First-principles data

With r²SCAN, we obtain for Sc<sub>4</sub>In<sub>4</sub>Te<sub>3</sub>Se<sub>5</sub> (Cm, #8) an electron effective mass of 0.67 electron masses.
With HSE06, we obtain for Ba<sub>2</sub>Bi<sub>2</sub>S<sub>5</sub> (C2/m, #12) a volume of 30.1 Å³ per atom.
With r²SCAN, we obtain for Ni-site Mn in CuNiIrS<sub>4</sub> (Imma, #74) (1 in every 4 substituted) (remark: doubtful: the cell isn't fully relaxed) a density of states within about 0.4 eV of the Fermi level of 0.429 states/eV per atom, a spin polarisation near the Fermi level of 19.66 %, a net spin moment of the cell of 3.256 μB and a largest spin moment on one atom of 3.266 μB.
With SevenNet-0 (machine-learned potential), we obtain for MnFe<sub>2</sub>PdNi<sub>2</sub> (P4/mmm, #123) a formation energy of 0.03 eV per atom.
Calculations on the (110) surface of Ti5Rh4Pt (P4/mmm) (6.1 Å film) with r²SCAN yield a surface energy of 2.05 J/m².
With HSE06, we obtain for the (110) surface of Sc4Te4Se (C2/m) (7.5 Å film) a work function of 3.72 eV.
Calculations on a neutral Nb-on-Rh antisite in NbRhCu4 (F-43m) (24-atom cell, from the pure elements) with SG4 (remark: doubtful: it includes the strain energy of another functional's geometry) yield a formation energy of 1.33 eV.
Calculations on Rb<sub>2</sub>AgFeF<sub>6</sub> (Fm-3m, #225) with PBEsol+DMFT (remark: not the ground state) yield a largest lasting moment of a d shell in the paramagnet of 4.821 μB and a largest instantaneous moment of a d shell of 4.838 μB.
With MS-B86bl, we obtain for Fe substituting for Co in TaRuCoPt (Pmmm) (1 in 8) a density of states within about 0.4 eV of the Fermi level of 0.627 states/eV per atom, a spin polarisation near the Fermi level of 0.19 %, a net spin moment of the cell of 7.404 μB and a largest spin moment on one atom of 2.108 μB.
Calculations on Nb<sub>4</sub>SnSe<sub>8</sub> (F-43m, #216) with HSE06 yield a theoretical band gap of 0.00 eV.
Calculations on MgHgS<sub>2</sub> (Pmc2<sub>1</sub>, #26) with vdW-DF yield a theoretical band gap of 1.54 eV.
With PET-OMat-S (machine-learned potential), we obtain for Ti<sub>3</sub>In (Fm-3m, #225) a volume of 18.3 Å³ per atom.
With HSE06, we obtain for the (0001) MgGa<sub>2</sub> surface (P6<sub>3</sub>/mmc, #194) (film thickness 13.6 Å) (remark: doubtful: it includes the strain energy of another functional's geometry) a surface energy of 1.37 J/m².
With r²SCAN, we obtain for the (110) surface of Ru2AuAl3 (P4/mmm) (10.9 Å film) a surface energy of 1.84 J/m².
With HSE06, we obtain for RhCu<sub>4</sub> (I4/m, #87) a density of states within about 0.4 eV of the Fermi level of 0.287 states/eV per atom.
With r²SCAN+SOC, we obtain for orthorhombic TiPd martensite a density of states within about 0.4 eV of the Fermi level of 1.075 states/eV per atom.